DFT results

| compound | space group | system | method | remark | result |
|---|---|---|---|---|---|
| SrIrGe$_3$ | I4mm | structure optimized with r2SCAN | r2SCAN with spin–orbit coupling | - | mean Fermi velocity 6.37 ×10⁵ m/s |
| Au | Fm$\bar{3}$m | interstitial N atom at an intrinsic stacking fault (ISF) on (111) | PBEsol on rescaled r2SCAN geometries (VASP) | not checked against measurements | segregation energy (on the lowest site in the fault, negative if bound) -0.045 eV |
| dissociation of adsorbed SiH$_3$Br into adsorbed SiH$_2$Br and H on Mo(110) | - | - | rev-vdW-DF2 | this method missed its lab check; it probably has a faster way to split; no saddle was found on the path | energy of the proposed path's top above the adsorbed reactant 0.00 eV; energy of the proposed path's top relative to the gas-phase reactant -2.54 eV |
| As in place of one Nb atom in the top plane of the Nb(110) surface | - | - | rev-vdW-DF2 | this method missed its lab check on pure metals | substitution energy (As taken from gaseous AsH3 minus 3/2 H2, Nb returned to solid Nb) -2.73 eV; segregation energy (from the like site 4.6 Å deep, negative if this site is favored) -0.81 eV |
| a-SiO$_2$ (4.1 OH/nm²) | - | reaction O-H* + HfCp(OMe)3 → O-Hf(C5H5)(OMe)2* + MeOH (HfCp(OMe)3 = (cyclopentadienyl)trimethoxohafnium) at a full inhibitor layer of bis(dimethylamino)dimethylsilane (bound by SiMe2(NMe2)2 + H* → SiC4H12N* + C2H7N; 2.1 per nm²), 1.45 nm² surface unit cell | optB88-vdW//r2SCAN+rVV10 | not checked against measurements; one patch of a glass that a learned potential made; the slab has a lower form | transition-state energy (relative to the separated reactants) -0.31 eV; activation barrier (from the adsorbed state) 0.74 eV; shift of the transition-state energy by the inhibitor (inhibited less uninhibited surface, each at its best site) 0.96 eV; reaction energy (from the separated reactants to the adsorbed products) -0.81 eV; reaction energy (from the separated reactants to the separated products) -0.34 eV |
| a-Al$_2$O$_3$ (7.2 OH/nm²) | - | reaction C3H7Cl2Si* + H* → C3H8 + Cl2Si* at a full inhibitor layer of trichloro(propyl)silane (bound by Si(nPr)Cl3 + H* → SiC3H7Cl2* + HCl; 2.7 per nm²), 1.11 nm² surface unit cell | transition-state theory on HSE06-D3(BJ)//r2SCAN+rVV10 | r2SCAN+rVV10 missed its lab check on layers' densities and losses; a lower path may exist; one patch of a glass that a learned potential made; the loss may only thin the layer; the saddle may be that of another motion; the slab has a lower form; with estimated vibrations | log10 of the net rate per site in s⁻¹, ignoring competing reactions (150 °C) -16.4; log10 of the net rate per site in s⁻¹, ignoring competing reactions (250 °C) -10.9; log10 of the net rate per site in s⁻¹, ignoring competing reactions (350 °C) -7.2; log10 of the net rate per site in s⁻¹, ignoring competing reactions (450 °C) -4.5 |
| InGaZnO$_4$ in the amorphous state | - | O atom (neighbours Ga at 1.95 Å (which has 5 O), Zn at 2.06 Å (4 O), In at 2.12 Å (5 O), In at 2.29 Å (5 O); 1.58 Å from the defect) at an O vacancy (charge +2; the missing O was bonded to 1 In, 1 Ga and 2 Zn; nearest metals Ga at 2.0 Å, Zn at 2.1 Å, Zn at 2.2 Å, In at 2.4 Å and Ga at 3.5 Å), broadened by 1 eV, energy scale aligned to the experimental peak of ZnO | r2SCAN with half a core hole | not checked against measurements; a learned potential made the glass | peak cross-section of the O K-edge absorption (1st of 5 peaks) 1.28 Mb; peak cross-section of the O K-edge absorption (2nd of 5 peaks) 0.87 Mb; peak cross-section of the O K-edge absorption (3rd of 5 peaks) 0.80 Mb; peak cross-section of the O K-edge absorption (4th of 5 peaks) 0.85 Mb; peak cross-section of the O K-edge absorption (5th of 5 peaks) 0.50 Mb |
| bare TiN(100) versus amorphous SiO2 with 4.1 OH per nm² | - | initial uptake of (1-ethyl-1,4-cyclohexadiene)(ethylbenzene)ruthenium after the inhibitor aniline (100 Pa; a layer with a one-molecule gap in each cell wherever it stays), precursor at 10 Pa | transition-state theory on optB88-vdW//r2SCAN+rVV10 (no better than guessing on published processes) | r2SCAN+rVV10 missed its lab check on sticking probabilities; first steps on ideal surfaces, not a film's selectivity; one patch of a glass that a learned potential made; the reference surface relaxed to a lower form; the slab has a lower form; this approach missed its lab check on selectivity; uptake on SiO2 is rough; uptake on TiN(100) is rough | log10 of the uptake rate on TiN(100) over that on SiO2 (150 °C) -21.1 |